Simulation summary

formula, symmetry, case, method, remark, result
trigonal Ti4CP2N, "P-3m1, No. 164", -, PET-OMAD-S (machine-learned potential), -, G_Hill 127.3 GPa; VRH Young's modulus 313.2 GPa; elastic stiffness constant C11 306.6 GPa; elastic stiffness constant C12 113.6 GPa; elastic stiffness constant C13 135.5 GPa; elastic stiffness constant C33 368.2 GPa
hexagonal GaAl2PtSr2, "P-6m2, No. 187", -, OFR2, -, "near-Fermi-level density of states (DOS, window half-width ≈ 0.2 eV) 0.670 states/eV per atom"
tetragonal CdPd5P, "P4/mmm, No. 123", -, PBEsol, -, electron-phonon resistivity at 300 K 11 μΩ·cm
tetragonal MgRuY2, "P4/mmm, No. 123", -, MACE-MPA-0 (machine-learned potential), -, min. optical phonon freq. at Γ (imag. as negative) 78.34 cm-1
cubic ZnLi7, "Fm-3m, No. 225", -, PBEsol, -, electron-phonon resistivity at 300 K 18 μΩ·cm
Nb3CN2, Ima2, -, PBEsol, without LO-TO splitting, highest optical phonon frequency at Γ 753 cm-1
triclinic NaHHfF6, "P1, No. 1", -, HSE06, -, formation energy -3.2 eV atom⁻¹
tetragonal ordered Mg0.6Zn0.4Te, "I-4m2, No. 119", at the lattice parameters of Cd3Zn2Te5, PBEsol, without LO-TO splitting, highest optical phonon frequency at Γ 289 cm-1